Computed values

## free-standing (111) slab of monoclinic (P21/c) Hf0.5Zr0.5O2 with 5 cation layers, ordering: alternating Hf/Zr planes, surface substitution: O → 2 F, substitutions per face per cell: 2, cell area: 49 Å²
r2SCAN+rVV10 results
remark: not checked against measurements; the k-mesh can miss a band edge
ionisation energy (face with the higher vacuum level): 8.51 eV
ionisation energy (face with the lower vacuum level): 8.45 eV
electron affinity (face with the higher vacuum level): 4.10 eV
electron affinity (face with the lower vacuum level): 4.05 eV
theoretical band gap (counting any surface states): 4.41 eV

## a free-standing (011) film of 8 cation layers cut from non-polar orthorhombic (Pbcn) HfO2, indexed on a 4.9 × 5.7 × 5.2 Å cell, bare
r2SCAN+rVV10 results
remark: not checked against measurements; the k-mesh can miss a band edge
ionisation energy (mean of both faces): 7.46 eV
electron affinity (mean of both faces): 2.70 eV
theoretical band gap (counting any surface states): 4.77 eV

## a free-standing (100) film of 6 cation layers cut from rutile (P42/mnm) SnO2, 2×1 cell, with 2 NH3 taken up on each face per 30 Å² cell
r2SCAN+rVV10 results
remark: not checked against measurements; sensitive to the arrangement of H; the k-mesh can miss a band edge
ionisation energy (mean of both faces): 4.92 eV
electron affinity (mean of both faces): 2.69 eV
theoretical band gap (counting any surface states): 2.23 eV

## free-standing rutile (P42/mnm) TiO2(001) slab with 12 cation layers, adsorbate-free
r2SCAN+rVV10 results
remark: the same calculation in HSE06 missed its lab check; the k-mesh can miss a band edge
ionisation energy (from the bulk band edge, mean of both faces): 5.96 eV